Calculations on CuFeGe4 [Fmmm, orthorhombic] with DFT-PBEsol yield an electronic density of states near the Fermi level (within about 0.4 eV) of 0.383 states/eV per atom.